Computed values

According to r²SCAN+rVV10, (benzene)(1,3-cyclohexadiene)ruthenium adsorbed on amorphous SiO2 with 4.1 OH per nm² (molecular adsorbate, areal density 0.69 nm⁻²) (remark: one small patch, and a learned potential made the glass; the surface is metastable, as it has a lower form) has a closest-contact distance between adsorbate Ru and surface H atoms not bonded to each other of 2.70 Å and a largest adsorption-induced change in Ru-C bond length of 0.039 Å.

At the r²SCAN+rVV10 level, RuCp2 adsorbed on GaN(0001), with OH on three in four of the top Ga atoms and H2O on the rest (coverage 0.95 per nm², intact) (remark: the slab has an unscreened polarization field; the surface is metastable, as it has a lower form) shows a closest-contact distance between adsorbate Ru and surface H atoms not bonded to each other of 3.04 Å.